Computed values

Calculations on the recoil ejection of O from the surface of α-cristobalite SiO2(101) with 4.9 OCH3 per nm² (kick along the outward normal to the O atom, which has 2 O-Si bonds to the surface and lies 3.31 Å below the highest atom, 1.63 nm² cell at 0 K, one trajectory after a recoil of 12.02 eV) with r²SCAN molecular dynamics yield a backward pull on the O atom 75.94 fs into the trajectory of 0.12 eV/Å, a backward pull on the O atom 96.94 fs into the trajectory of 0.07 eV/Å, a backward pull on the O atom 119.44 fs into the trajectory of 0.03 eV/Å and a backward pull on the O atom 140.44 fs into the trajectory of 0.03 eV/Å.